Computed values

compound	system	method	remark	quadrupole coupling C_Q of ¹⁷O [MHz]
InGaZnO4 (amorphous)	O atom (bonded to 2 In, 1 Ga and 1 Zn; 3.29 Å from the defect) at an O vacancy holding two H (charge 0; as two H on metals; the missing O was bonded to 2 In, 1 Ga and 1 Zn; nearest metals Ga at 2.1 Å, In at 2.2 Å, Zn at 2.3 Å, In at 2.5 Å and Zn at 3.2 Å)	LAK on r2SCAN geometries	such values missed their lab check; a learned potential made the glass	3.84